First-principles data

Q: What does PBEsol give for trigonal ordered K$_{0.5}$Na$_{0.5}$AgTe in P$\bar{3}$m1, no. 164?
A: The formation energy is -0.6 eV per atom.

Task: estimate the vdW-DF result for tetragonal Ir$_{2}$BaBP in I4mm, no. 107.
Answer: formation energy -0.7 eV per atom

Task: estimate the HSE06 result for TiV2Ru in F-43m.
Answer: formation energy -0.3 eV per atom

Q: What does MS0 give for tetragonal Zn$_{2}$CuMgSe$_{4}$ in I$\bar{4}$2m, no. 121 (remark: doubtful: it includes the strain energy of another functional's geometry)?
A: The formation energy is -0.6 eV per atom.

Task: estimate the RPA@r2SCAN result for CsAgTe in P-6m2.
Answer: formation energy -0.8 eV per atom

Q: What does MS2 give for tetragonal ordered Zr$_{0.5}$Hf$_{0.5}$Ga$_{3}$ in P4/mmm, no. 123?
A: The formation energy is -0.5 eV per atom.

Task: estimate the optB86b-vdW result for orthorhombic Pt$_{2}$Ir$_{2}$Sr$_{4}$C$_{3}$N in Fmmm, no. 69 (remark: doubtful: it includes the strain energy of another functional's geometry).
Answer: formation energy -0.4 eV per atom

Q: What does PET-OMat-S (machine-learned potential) give for orthorhombic Pt$_{2}$EuSrGe$_{6}$ in Amm2, no. 38?
A: The formation energy is -0.6 eV per atom.

Task: estimate the PBEsol result for InAl4Sb5 in I-4.
Answer: formation energy -0.1 eV per atom

Task: estimate the optB88-vdW result for CuC2N3 in Cmcm.
Answer: formation energy 0.3 eV per atom

Q: What does LDA give for orthorhombic ordered Zn$_{0.5}$Cd$_{0.5}$S$_{0.25}$Se$_{0.5}$Te$_{0.25}$ in Amm2, no. 38?
A: The formation energy is -0.6 eV per atom.

Task: estimate the LDA result for monoclinic Sr$_{2}$AgLi$_{2}$NaS$_{4}$ in Cm, no. 8 (remark: doubtful: it includes the strain energy of another functional's geometry).
Answer: formation energy -1.5 eV per atom